Calculated properties

- rhombohedral Ac3K4O8Y (R-3m): r2SCAN shifted to the HSE06 gap with spin–orbit coupling long-wavelength index of refraction 1.83, high-frequency dielectric constant 3.34, real part of the complex refractive index at 589 nm 1.86, zero-frequency electronic birefringence Δn(0) 0.074, birefringence (λ = 589 nm) 0.081, Abbe number Vd 36
- rhombohedral Cl6DyKNa2 (R3): r2SCAN+rVV10 shifted to the HSE06 gap long-wavelength index of refraction 1.62, high-frequency dielectric constant 2.64, real part of the complex refractive index at 589 nm 1.65, zero-frequency electronic birefringence Δn(0) 0.001, birefringence (λ = 589 nm) 0.001, Abbe number Vd 45
- Tl2Mn2Br7 (P-1): r2SCAN+U+rVV10 shifted to the HSE06 gap long-wavelength index of refraction 2.54, high-frequency dielectric constant 6.47, real part of the complex refractive index at 589 nm 2.36, zero-frequency electronic birefringence Δn(0) 0.547, birefringence (λ = 589 nm) 1.123, direct absorption edge (α = 1 μm⁻¹) 0.86 eV
- tetragonal As2Au4KRb (I-4): r2SCAN+rVV10 shifted to the HSE06 gap long-wavelength index of refraction 3.41, high-frequency dielectric constant 11.6, real part of the complex refractive index at 589 nm 4.37, zero-frequency electronic birefringence Δn(0) 0.769, birefringence (λ = 589 nm) 2.841, direct absorption edge (α = 1 μm⁻¹) 1.28 eV
- orthorhombic Ge2Na2Se5 (Pna2_1): r2SCAN+rVV10 shifted to the HSE06 gap long-wavelength index of refraction 2.44, high-frequency dielectric constant 5.96, real part of the complex refractive index at 589 nm 2.68, zero-frequency electronic birefringence Δn(0) 0.111, birefringence (λ = 589 nm) 0.154, direct absorption edge (α = 1 μm⁻¹) 2.48 eV
- cubic C3K4N6Sr (Im-3m): r2SCAN shifted to the HSE06 gap long-wavelength index of refraction 1.77, high-frequency dielectric constant 3.12, real part of the complex refractive index at 589 nm 1.81, Abbe number Vd 27, direct absorption edge (α = 1 μm⁻¹) 5.36 eV, calculated absorption edge offset above Eg 0.61 eV
- monoclinic Mg6S5Se (C2/m): r2SCAN shifted to the HSE06 gap long-wavelength index of refraction 2.26, high-frequency dielectric constant 5.12, real part of the complex refractive index at 589 nm 2.34, zero-frequency electronic birefringence Δn(0) 0.000, birefringence (λ = 589 nm) 0.000, Abbe number Vd 24
- hexagonal NiO3Sr (P6_3/mmc): r2SCAN+U shifted to the HSE06 gap long-wavelength index of refraction 2.38, high-frequency dielectric constant 5.68, real part of the complex refractive index at 589 nm 2.56, zero-frequency electronic birefringence Δn(0) 0.255, birefringence (λ = 589 nm) 0.304, Abbe number Vd 9.4